First-principles data

Mg₃BiN (Pm-3m, no. 221); r2SCAN+rVV10; density: 5.83 g/cm³; E_hull (compound itself excluded from the hull): -30 meV/atom; cohesive energy (E_coh): 3.22 eV atom⁻¹
VAlB₄ (Pmmm, no. 47); r2SCAN; net magnetization: 0.00 μB per atom
Li₂ZnIn₂ (P4/m, no. 83); r2SCAN; cell volume per atom: 18.6 Å3/atom
NaLiF2 (P3m1); r2SCAN+rVV10; net magnetization: 0.00 μB per atom
LiWSbO6 (P42nm); a learned potential, harmonic, on a structure that the potential relaxed and DFT didn't; minimum optical mode frequency at Γ from a machine-learning force field (MLFF, imaginary modes negative): 57 cm-1; highest zone-centre mode wavenumber from an ML force field neglecting LO/TO splitting: 941 cm-1; lowest cell-doubling zone-boundary phonon frequency (MLIP, imaginary modes shown as negative): 39 cm-1; most negative phonon frequency (MLIP, 0 if no imaginary modes): 0 cm-1; highest phonon frequency from a machine-learned interatomic potential: 954 cm-1; mean phonon frequency ⟨ω⟩ (MLIP): 405 cm-1
CsK₂P (Fm-3m, no. 225); r2SCAN+rVV10; density: 3.09 g/cm³; E_hull (compound itself excluded from the hull): 1 meV/atom; cohesive energy (E_coh): 1.90 eV atom⁻¹
molybdenum hemicarbide (P-31m, no. 162); r2SCAN; density: 9.07 g/cm³; E_hull (compound itself excluded from the hull): 19 meV/atom; cohesive energy (E_coh): 6.41 eV atom⁻¹; DOS at E_F: 0.64 per eV per atom; vs experiment: Mo2C (hexagonal close-packed, P63/mmc): density 9.2 g/cm³ (X-ray density); Mo2C (β, hexagonal, P63/mmc): cohesive energy 7.18 eV per atom (atomization energy from thermochemical data at 298 K)
Li2PdIn (F-43m); PBEsol; ρ(300 K): 8.2 micro-ohm cm
AcTaO₄ (Cmc2₁, no. 36); r2SCAN; electronic contribution to the dielectric constant: 4.53; frequency of the lowest-lying optic mode at the zone centre: 36 cm-1; highest phonon frequency at Γ with the non-analytical term correction: 824 cm-1; mean wavenumber of the polar vibrational modes: 84 cm-1
LuGa₂ (P6/mmm, no. 191); r2SCAN; net magnetization: 0.00 μB per atom
2H-LiNbS2 (P63/mmc); r2SCAN, Reuss's bound at 300 K; r2SCAN Reuss-averaged bulk modulus at room temperature: 79 GPa
YbCdGe (P-62m, no. 189); r2SCAN; calculated band-gap energy: 0.00 eV
Pb3CdI8 (R-3m); r2SCAN+rVV10 (remark: without LO-TO splitting); highest phonon wavenumber at q = 0 (without LO–TO splitting): 133 cm-1
Sc2Sn7 (Immm); r2SCAN; cell volume per atom: 25.1 Å3/atom
cubic cesium hexabromohafnate; r2SCAN; cell volume per atom: 36.7 Å3/atom
Tl2TeS2 (Imm2); r2SCAN+rVV10; cell volume per atom: 28.0 Å3/atom